{"formula": "filled skutterudite Ru4Sb12Sr", "xc": "a learned potential, Reuss's bound at 300 K, on a structure that the potential relaxed and DFT didn't", "Reuss bulk modulus at 300 K by a learned potential [GPa]": 101.1}
{"formula": "PaPbRh", "sg": "F-43m", "xc": "PET-MAD, Reuss's bound at 300 K, on a structure that the potential relaxed and DFT didn't", "Reuss bulk modulus at 300 K by a learned potential [GPa]": 111.6}
{"formula": "C2CoZr", "sg": "Amm2", "xc": "a learned potential, Reuss's bound at 300 K, on a structure that the potential relaxed and DFT didn't", "Reuss bulk modulus at 300 K by a learned potential [GPa]": 214.7}
{"formula": "AgC2LaO6", "sg": "R3", "xc": "PET-MAD, Reuss's bound at 300 K (on a structure that the potential relaxed and DFT didn't)", "Reuss bulk modulus at 300 K by a learned potential [GPa]": 37}
{"formula": "As2Dy2Ni", "sg": "R-3m", "xc": "PET-OMat, Reuss's bound at 300 K (on a structure that the potential relaxed and DFT didn't)", "Reuss bulk modulus at 300 K by a learned potential [GPa]": 89}
{"formula": "AlGeSiTh", "sg": "Cmcm", "xc": "PET-OMat, Reuss's bound at 300 K (on a structure that the potential relaxed and DFT didn't)", "Reuss bulk modulus at 300 K by a learned potential [GPa]": 75}
{"formula": "OsSb4Zr11", "sg": "I422", "xc": "a learned potential, Reuss's bound at 300 K, on a structure that the potential relaxed and DFT didn't", "Reuss bulk modulus at 300 K by a learned potential [GPa]": 113.8}
{"formula": "copper(I) sulfide (Cu2S)", "sg": "Fm-3m", "xc": "a learned potential, Reuss's bound at 300 K, on a structure that the potential relaxed and DFT didn't", "Reuss bulk modulus at 300 K by a learned potential [GPa]": 94}
{"formula": "HoIn6Tl", "sg": "P4/mmm", "xc": "a learned potential, Reuss's bound at 300 K, on a structure that the potential relaxed and DFT didn't", "Reuss bulk modulus at 300 K by a learned potential [GPa]": 43.5}
{"formula": "palladium monogermanide (PdGe)", "sg": "Pnma", "xc": "a learned potential, Reuss's bound at 300 K, on a structure that the potential relaxed and DFT didn't", "Reuss bulk modulus at 300 K by a learned potential [GPa]": 140.3}
{"formula": "CoMn2NiO6", "sg": "R3", "xc": "PET-OMat, Reuss's bound at 300 K (on a structure that the potential relaxed and DFT didn't)", "Reuss bulk modulus at 300 K by a learned potential [GPa]": 157}
{"formula": "MnNiO2", "sg": "R-3m", "xc": "a learned potential, Reuss's bound at 300 K, on a structure that the potential relaxed and DFT didn't", "Reuss bulk modulus at 300 K by a learned potential [GPa]": 179.4}
{"formula": "N2Nd3Se", "sg": "P-3m1", "xc": "a learned potential, Reuss's bound at 300 K, on a structure that the potential relaxed and DFT didn't", "Reuss bulk modulus at 300 K by a learned potential [GPa]": 116.7}
{"formula": "LiPd2Ga3", "sg": "P-3m1", "xc": "a learned potential, Reuss's bound at 300 K, on a structure that the potential relaxed and DFT didn't", "Reuss bulk modulus at 300 K by a learned potential [GPa]": 105.5}
{"formula": "CeMgRh2", "sg": "Fm-3m", "xc": "a learned potential, Reuss's bound at 300 K, on a structure that the potential relaxed and DFT didn't", "Reuss bulk modulus at 300 K by a learned potential [GPa]": 111.6}
{"formula": "Ir5Zn2GaB2", "sg": "P4/mbm", "xc": "a learned potential, Reuss's bound at 300 K, on a structure that the potential relaxed and DFT didn't", "Reuss bulk modulus at 300 K by a learned potential [GPa]": 242.2}
{"formula": "HoLiMgTh", "sg": "F-43m", "xc": "PET-OMat, Reuss's bound at 300 K (on a structure that the potential relaxed and DFT didn't)", "Reuss bulk modulus at 300 K by a learned potential [GPa]": 39}
{"formula": "CSi3Ti5", "sg": "P6_3/mcm", "xc": "a learned potential, Reuss's bound at 300 K, on a structure that the potential relaxed and DFT didn't", "Reuss bulk modulus at 300 K by a learned potential [GPa]": 154.6}
{"formula": "Nd4ON3", "sg": "Pm-3m", "xc": "a learned potential, Reuss's bound at 300 K, on a structure that the potential relaxed and DFT didn't", "Reuss bulk modulus at 300 K by a learned potential [GPa]": 146.7}
{"formula": "LaSi2Tc", "sg": "Cmcm", "xc": "a learned potential, Reuss's bound at 300 K, on a structure that the potential relaxed and DFT didn't", "Reuss bulk modulus at 300 K by a learned potential [GPa]": 109.3}
{"formula": "niobium diphosphide (NbP2)", "sg": "C2/m", "xc": "a learned potential, Reuss's bound at 300 K, on a structure that the potential relaxed and DFT didn't", "Reuss bulk modulus at 300 K by a learned potential [GPa]": 160}
{"formula": "yttrium monosilicide (YSi)", "sg": "Cmcm", "xc": "a learned potential, Reuss's bound at 300 K, on a structure that the potential relaxed and DFT didn't", "Reuss bulk modulus at 300 K by a learned potential [GPa]": 94.5}
{"formula": "ordered Mg0.5Zn0.5Ir", "sg": "Fm-3m", "xc": "a learned potential, Reuss's bound at 300 K, on a structure that the potential relaxed and DFT didn't", "Reuss bulk modulus at 300 K by a learned potential [GPa]": 177.5}
{"formula": "B3CoTi", "sg": "Cmcm", "xc": "a learned potential, Reuss's bound at 300 K, on a structure that the potential relaxed and DFT didn't", "Reuss bulk modulus at 300 K by a learned potential [GPa]": 256.2}